According to PET-OMat-S+D3(BJ) (machine-learned potential), Ba2I3Br (P-4m2) has a shear modulus (Hill average) of 6.82 GPa, a Young's modulus (Hill average) of 18.56 GPa, a highest zone-centre vibration of the computed cell of 100.3 cm⁻¹, an energy of mixing from BaI2 and BaBr2 in the Fm-3m structure of 16.46 meV/atom, a Poisson's ratio (Hill average) of 0.361 and a longitudinal speed of sound in a polycrystal of 2.625 km/s.
At the PET-OMat-S (machine-learned potential) level, NiRhHg4 (I4/mmm, No. 139) shows a shear modulus (Hill average) of 35.96 GPa, a Young's modulus (Hill average) of 94.09 GPa, a highest zone-centre vibration of the computed cell of 195.8 cm⁻¹, a Poisson's ratio (Hill average) of 0.308, a longitudinal speed of sound in a polycrystal of 3.226 km/s and a transverse speed of sound in a polycrystal of 1.698 km/s.
According to PET-MAD-S 1.6+D3(BJ) (machine-learned potential), SbSe2S3F (P1, No. 1) has a shear modulus (Hill average) of 8.67 GPa, a Young's modulus (Hill average) of 21.50 GPa and a Poisson's ratio (Hill average) of 0.240.
At the DFT-PBEsol level, B2Al2PSb2As (C2) shows a shear modulus (Hill average) of 52.92 GPa, a Young's modulus (Hill average) of 131.8 GPa, a Poisson's ratio (Hill average) of 0.245, a Vickers hardness (empirical estimate) of 7.992 GPa and a longitudinal speed of sound in a polycrystal of 5.908 km/s.
At the PET-MAD-S 1.6 (machine-learned potential) level, PtRh2Hf3 (P4/mmm, No. 123) shows a shear modulus (Hill average) of 14.08 GPa, a Young's modulus (Hill average) of 41.04 GPa, an elastic constant C11 of 160.2 GPa, an elastic constant C12 of 157.7 GPa, an elastic constant C13 of 153.9 GPa and an elastic constant C33 of 181.2 GPa.
At the Stillinger-Weber (force field) level, Zn4SSe2Te (Amm2) shows a shear modulus (Hill average) of 34.15 GPa, a Young's modulus (Hill average) of 89.63 GPa, a Poisson's ratio (Hill average) of 0.312, a longitudinal speed of sound in a polycrystal of 4.955 km/s, a transverse speed of sound in a polycrystal of 2.589 km/s and an elastic Debye temperature of 300.7 K.
At the PET-OMat-S (machine-learned potential) level, ordered ZnSe0.5Te0.5 (Pmc21, No. 26) shows a shear modulus (Hill average) of 23.95 GPa, a Young's modulus (Hill average) of 61.52 GPa, a Poisson's ratio (Hill average) of 0.284, a longitudinal speed of sound in a polycrystal of 3.879 km/s, a transverse speed of sound in a polycrystal of 2.130 km/s and an elastic Debye temperature of 237.0 K.
At the DFT-PBEsol level, B2Al2NAs3 (C2, No. 5) shows a shear modulus (Hill average) of 72.84 GPa, a Young's modulus (Hill average) of 182.5 GPa, a highest zone-centre vibration of the computed cell of 841.5 cm⁻¹, a Poisson's ratio (Hill average) of 0.253, a longitudinal speed of sound in a polycrystal of 7.026 km/s and a transverse speed of sound in a polycrystal of 4.042 km/s.
At the PET-OMat-S (machine-learned potential) level, HgTa8 (I4/mmm, No. 139) shows a shear modulus (Hill average) of 54.07 GPa, a Young's modulus (Hill average) of 147.4 GPa, an elastic constant C11 of 223.1 GPa, an elastic constant C12 of 164.3 GPa, an elastic constant C13 of 153.4 GPa and an elastic constant C33 of 223.1 GPa.
At the PET-OMAD-S (machine-learned potential) level, ordered Hf1.5Ti1.5In (C222, No. 21) shows a shear modulus (Hill average) of 52.36 GPa, a Young's modulus (Hill average) of 135.5 GPa, a highest zone-centre vibration of the computed cell of 231.4 cm⁻¹, an energy of mixing from Ti3In and Hf3In in the I4/mmm structure of 19.89 meV/atom, a Poisson's ratio (Hill average) of 0.294 and a longitudinal speed of sound in a polycrystal of 4.286 km/s.
According to DFT-PBEsol, ordered Ba0.5Ca0.5F (R-3m, No. 166) has a shear modulus (Hill average) of 17.82 GPa, a Young's modulus (Hill average) of 46.70 GPa, an elastic constant C11 of 65.66 GPa, an elastic constant C12 of 29.40 GPa, an elastic constant C13 of 27.20 GPa and an elastic constant C33 of 70.14 GPa.
At the MACE-MPA-0 (machine-learned potential) level, InAgGeO4 (I-4, No. 82) shows a shear modulus (Hill average) of 16.91 GPa, a Young's modulus (Hill average) of 46.16 GPa, an elastic constant C11 of 80.24 GPa, an elastic constant C12 of 47.30 GPa, an elastic constant C13 of 49.66 GPa and an elastic constant C33 of 63.82 GPa.
According to Stillinger-Weber (force field), Hg3Zn3Se2S4 (Cm, No. 8) has a shear modulus (Hill average) of 28.48 GPa, a Young's modulus (Hill average) of 75.60 GPa, a Poisson's ratio (Hill average) of 0.328, a longitudinal speed of sound in a polycrystal of 4.169 km/s, a transverse speed of sound in a polycrystal of 2.111 km/s and an elastic Debye temperature of 246.1 K.
At the MACE-MPA-0 (machine-learned potential) level, AlMoNbTi (P4mm, No. 99) shows a shear modulus (Hill average) of 68.78 GPa, a Young's modulus (Hill average) of 179.5 GPa, an elastic constant C11 of 268.4 GPa, an elastic constant C12 of 119.6 GPa, an elastic constant C13 of 101.4 GPa and an elastic constant C33 of 212.7 GPa.
At the MACE-MPA-0+D3(BJ) (machine-learned potential) level, AlAuS2 (P42/m, No. 84) shows a shear modulus (Hill average) of 11.45 GPa, a Young's modulus (Hill average) of 28.25 GPa, an energy relative to the R-3m structure of 119.2 meV/atom, a Poisson's ratio (Hill average) of 0.233, a longitudinal speed of sound in a polycrystal of 2.547 km/s and a transverse speed of sound in a polycrystal of 1.502 km/s.
At the PET-OMat-S (machine-learned potential) level, SnAl4Ni (P4/mmm, No. 123) shows a shear modulus (Hill average) of 24.95 GPa, a Young's modulus (Hill average) of 66.99 GPa, an elastic constant C11 of 145.0 GPa, an elastic constant C12 of 36.60 GPa, an elastic constant C13 of 35.44 GPa and an elastic constant C33 of 133.0 GPa.
According to PET-MAD-S 1.6 (machine-learned potential), BiCdCaK2Sb (I212121, No. 24) has a shear modulus (Hill average) of 13.26 GPa, a Young's modulus (Hill average) of 32.71 GPa, a highest zone-centre vibration of the computed cell of 204.1 cm⁻¹, an energy of mixing from K2CaCdSb2 and K2CaCdBi2 in the P-4m2 structure of -1.534 meV/atom, a Poisson's ratio (Hill average) of 0.233 and a longitudinal speed of sound in a polycrystal of 2.955 km/s.
According to GFN1-xTB (tight binding), InGa3P3Sb (Amm2, No. 38) has a shear modulus (Hill average) of 31.46 GPa, a Young's modulus (Hill average) of 82.09 GPa, a Poisson's ratio (Hill average) of 0.305, a Vickers hardness (empirical estimate) of 4.751 GPa, a longitudinal speed of sound in a polycrystal of 4.939 km/s and a transverse speed of sound in a polycrystal of 2.618 km/s.
At the MACE-MPA-0 (machine-learned potential) level, Ni2CoPt6Mg3 (C2/m, No. 12) shows a shear modulus (Hill average) of 72.83 GPa, a Young's modulus (Hill average) of 190.2 GPa, a highest zone-centre vibration of the computed cell of 335.1 cm⁻¹, an energy of mixing from MgPt2Ni and MgPt2Co in the Cmmm structure of -0.292 meV/atom, a Poisson's ratio (Hill average) of 0.306 and a longitudinal speed of sound in a polycrystal of 4.382 km/s.
According to MACE-MPA-0 (machine-learned potential), CaRb2ClI3 (Immm, No. 71) has a shear modulus (Hill average) of 5.88 GPa, a Young's modulus (Hill average) of 15.30 GPa, a highest zone-centre vibration of the computed cell of 237.5 cm⁻¹, a Poisson's ratio (Hill average) of 0.302, a longitudinal speed of sound in a polycrystal of 2.508 km/s and a transverse speed of sound in a polycrystal of 1.337 km/s.
According to DFT-PBEsol, ordered PbS0.6Se0.4 (Immm, No. 71) has a shear modulus (Hill average) of 31.65 GPa, a Young's modulus (Hill average) of 80.18 GPa, a Poisson's ratio (Hill average) of 0.267, a longitudinal speed of sound in a polycrystal of 3.526 km/s and a transverse speed of sound in a polycrystal of 1.989 km/s.
At the PET-OMAD-S+D3(BJ) (machine-learned potential) level, AgMgCl3 (R-3, No. 148) shows a shear modulus (Hill average) of 10.65 GPa, a Young's modulus (Hill average) of 29.77 GPa, an elastic constant C11 of 76.40 GPa, an elastic constant C12 of 43.55 GPa, an elastic constant C13 of 37.62 GPa and an elastic constant C33 of 56.74 GPa.
At the MACE-MPA-0 (machine-learned potential) level, BiSr2SbO6 (C2/m, No. 12) shows a shear modulus (Hill average) of 43.59 GPa, a Young's modulus (Hill average) of 116.5 GPa, a highest zone-centre vibration of the computed cell of 672.9 cm⁻¹, a Poisson's ratio (Hill average) of 0.336, a longitudinal speed of sound in a polycrystal of 5.200 km/s and a transverse speed of sound in a polycrystal of 2.582 km/s.
At the PET-OMAD-S (machine-learned potential) level, AlGa2Tl2As5 (R3m, No. 160) shows a shear modulus (Hill average) of 25.61 GPa, a Young's modulus (Hill average) of 66.55 GPa, an elastic constant C11 of 92.46 GPa, an elastic constant C12 of 37.60 GPa, an elastic constant C13 of 32.65 GPa and an elastic constant C33 of 106.7 GPa.